Simulation summary

| Compound | Space group | Case | Theory | Remark | Result |
|---|---|---|---|---|---|
| Mg$_{2}$ZnSe$_{2}$S | No. 36 | - | derived from AMSET without the carriers' screening of phonons (r2SCAN's bands fitted to HSE06's, with spin-orbit coupling), and from the phonons' Boltzmann equation (r2SCAN+rVV10) | - | peak p-type ZT at 900 K with the lattice thermal conductivity scaled from 300 K 0.158 |
| ordered CdTe$_{0.8}$S$_{0.2}$ | No. 156 | - | DD-RSH-CAM with spin-orbit coupling | - | calculated excess of the smallest direct bandgap over the fundamental bandgap at the DD-RSH-CAM level 0.00 eV |
| BaAg(SO$_{4}$)$_{2}$ | No. 12 | - | r2SCAN meta-GGA | - | calculated E$_{g}$^dir 0.92 eV |
| Y$_{4}$GeN$_{3}$ | No. 194 | - | G0W0 from r2SCAN | - | inelastic lifetime τ of 2 eV electrons in the G0W0 approximation 6.6 fs; mean free path for inelastic scattering of 2 eV electrons at the G0W0 level 2.7 nm; mean free path for inelastic scattering of 5 eV electrons at the G0W0 level 0.8 nm; inelastic lifetime τ of 2 eV holes in the G0W0 approximation 11.9 fs; hole λ$_{inel}$ (2 eV, G₀W₀) 3.14 nm |
| Cs$_{2}$Ba(TeO$_{3}$)$_{2}$ | No. 166 | - | r2SCAN meta-GGA | - | formation enthalpy -1.8 eV atom⁻¹ |
| Zr2Pd3Cd | P4mm | (110) surface | r2SCAN meta-GGA | - | surface energy 1.4 J m-2 |
| Na$_{3}$GeTe$_{3}$ | No. 14 | - | HSE06 hybrid DFT | - | formation enthalpy -0.8 eV atom⁻¹ |
| Bi4Sb3Te | P-3m1 | wavelength: 633, thickness: 10 | r2SCAN+rVV10 | - | b* (yellowness/blueness) -3; C* value in CIELAB colour space 3; flat-surface solar absorptance 30 %; luminous transmittance in daylight (10 nm film) 8 %; hyperbolic bandwidth 0.00 eV; reflectance difference between polarizations at 633 nm 5 points |
| PrHfF$_{7}$ | No. 4 | - | r2SCAN0 | - | static dielectric constant 6 |
| Co$_{9}$Ge$_{4}$B$_{2}$ | No. 121 | - | r2SCAN+DMFT at 600 K with a fixed double counting, paramagnetic, with an assumed rate for phonons | with mostly assumed scattering | ρ(T = 600 K) calculated within DMFT 96 μΩ-cm; S(600 K) from paramagnetic DMFT -20 μV/K |
| chromium(III) tantalate | No. 109 | - | r2SCAN meta-GGA | - | Λ at κ$_{cum}$/κ$_{L}$ = 0.5 (r2SCAN phonon BTE, 300 K) 79.8 nm; four-phonon contribution to the total scattering rate of heat-carrying phonons at 300 K (BTE, r2SCAN) 4.0 % |
| triberyllium dinitride | No. 206 | - | r2SCAN+rVV10 | - | shear modulus μ 202 GPa; Young's modulus 467 GPa |